Computed values

Formula	Space group	System	Theory	Remark	Surface energy [J/m2]
tetragonal HfZrO4	I41/a, #88	(110) face, 5.4 Å slab	SevenNet-l3i5+D3(BJ) (machine-learned potential)	-	1.88
rhombohedral BiP	R3m, #160	(11-20) face, 6.1 Å slab	PBE+D3(BJ)	doubtful: it includes the strain energy of another functional's geometry	0.90
ZrGa3	I4/mmm	(100) surface, 5.8 Å film	PBEsol	-	1.70
MoCr2Si6	C222	(001) surface, 6.4 Å film	PBE	doubtful	1.92
monoclinic TiMoAl6	C2/m, #12	(010) face, 9.5 Å slab	PBE	-	1.81
trigonal Zn2SeS	P3m1, #156	(11-20) face, 7.8 Å slab	PET-MAD-S 1.6 (machine-learned potential)	-	0.41
tetragonal In3P2As	I-4m2, #119	(100) face, 8.5 Å slab	PBE	-	0.53
monoclinic RuCoNi	P21/m, #11	(010) face, 3.8 Å slab	MACE-MPA-0 (machine-learned potential)	-	2.47
orthorhombic PtSi	Pnma	(100) surface, 5.6 Å film	PET-MAD-S 1.6 (machine-learned potential)	-	1.49
CuPt-ordered Ga2AsSb	-	(11-20) face, 8.3 Å slab	PET-OMat-S (machine-learned potential)	-	0.44
SrSi2	P4132	(001) surface, 8.2 Å film	revPBE	doubtful: it includes the strain energy of another functional's geometry	0.74
rhombohedral CdZnTe2	R3m, #160	(11-20) face, 9.0 Å slab	PBE	-	0.19
AgP2	P21/c	(001) surface, 10.7 Å film	SevenNet-l3i5 (machine-learned potential)	-	0.65
orthorhombic Ta2O5	Cmmm, #65	(110) face, 7.4 Å slab	MACE-MPA-0 (machine-learned potential)	-	0.55
Pb2TeSe	Pmc21	(110) surface, 6.4 Å film	PBEsol	-	0.15
tetragonal SrSnP	P4/nmm, #129	(001) face, 8.9 Å slab	r2SCAN	-	0.83